Benchmark for α-Nb3Br8

Lattice constant c: calculated: r2SCAN+D3(BJ) 13.04 Å | expt.: 12.93 Å (α)